[DFT-PBEsol] YAgAl4Ge2(11-20) slab in R-3m, thickness t = 6.3 Å: surface energy = 1.09 J/m2
[DFT-PBEsol] Sr2Ni2SnSi3 in Cm: volume = 19.2 Å³/atom
[DFT (r2SCAN)] TiCoPtGa(100) slab in I-4m2, thickness t = 5.8 Å: work function = 4.32 eV
[hybrid DFT (HSE06)] Co2Cu5(100) slab in C2/m, thickness t = 4.1 Å (remark: doubtful: it includes the strain energy of another functional's geometry): surface energy = 1.52 J/m2
[DFT-PBEsol] YSc2Pd4In in R-3m, neutral scandium on the yttrium site (Sc_Y), 32-atom host supercell: density of states within about 0.4 eV of the Fermi level = 0.596 states/eV per atom
[hybrid DFT (HSE06)] Pb4Se3Te in P4/mmm, tellurium-site bismuth (Bi_Te), 1 in every 4 substituted: computed gap between filled and empty levels = 0.000 eV
[hybrid DFT (HSE06)] V2WMo2(0001) slab in R-3m, thickness t = 17.7 Å: work function = 3.85 eV
[PBEsol+SOC] TiTaFeCo in F-43m: magnetic moment = 0.43 μB/atom
[DFT (r2SCAN)] TiTa6Nb2 in P-3m1: density of states within about 0.4 eV of the Fermi level = 1.327 states/eV per atom
[PET-MAD-S 1.6 (machine-learned potential)] Na3LiCu2As2 in Pm: formation energy = -0.48 eV/atom
[DFT-PBEsol] Ga2ScIn3N6 in P1 (remark: doubtful: it relaxed to a cell whose proportions differ from the given one's by over 8%): electron effective mass = 0.14 m_e
[hybrid DFT (HSE06)] V8Au(100) slab in I4/mmm, thickness t = 13.3 Å (remark: doubtful: a missing or small moment may come from starting with too little spin, or none): density of states within about 0.2 eV of the Fermi level = 0.872 states/eV per atom